Calculated properties

Calculations on GeV2O4 (space group I212121) with PBE+U yield a net spin moment of 0.00 Bohr magnetons per atom.

With DFT-LDA, we obtain for MnCo2NiB4 (space group Pm) a net spin moment of 0.06 Bohr magnetons per atom.

With DFT-LDA, we obtain for Sr2TiMoO6 (space group I4/m) (ε_biax = +2% in the (110) plane) a net spin moment of 0.00 Bohr magnetons per atom.

With PBE+U, we obtain for wolframite-type MnMoO4 (space group P2/c) a net spin moment of 0.00 Bohr magnetons per atom.

With DFT (PBEsol), we obtain for Fe2CoNi2 (space group R-3m) (+1.5% biaxial strain in the (0001) plane, other dimensions held) a net spin moment of 1.60 Bohr magnetons per atom.

Calculations on ordered Co2Sn0.5Ge0.5 (space group P-6m2) with DFT (PBEsol) yield a net spin moment of 0.33 Bohr magnetons per atom.

Calculations on NiBrI (space group R3m) with DFT (PBE) yield a net spin moment of 0.00 Bohr magnetons per atom.

With DFT (PBE), we obtain for MnFeCoNi (space group P2/m) (ε_biax = -1.5% in the (001) plane) a net spin moment of 1.16 Bohr magnetons per atom. In the lab, unstrained MnFeCoNi (fcc, Fm-3m) shows a saturation moment per atom of 0.19 μB (as-cast, not at 0 K).

With DFT-LDA, we obtain for Fe4Co3Ni (space group P4/mmm) (shear strain of +1.12% between the [100] and [001] directions) a net spin moment of 2.06 Bohr magnetons per atom.

Calculations on MoReTe4 (space group P-6m2) with rVV10 yield a net spin moment of 0.09 Bohr magnetons per atom.

With SCAN, we obtain for MgMnS2 (space group Cm) (remark: not the ground state) a net spin moment of 1.25 Bohr magnetons per atom.

With DFT (r2SCAN), we obtain for CsRb2MnF7 (space group P4/mbm) a net spin moment of 0.27 Bohr magnetons per atom.